RPBE run on in-plane P diffusion at the Rh(111)/TiN(111) coincidence interface (Ti-terminated TiN), 16:13 surface unit cells, twist angle 13.9°, in-plane strain in TiN of -0.4% and -0.4% (remark: the same calculation in r2SCAN missed its lab check; an idealized interface) finished: energy of the substitutional P above the most stable state of P there = 0.00 eV, energy of the P interstitial or interstitialcy above the most stable state of P there = 0.87 eV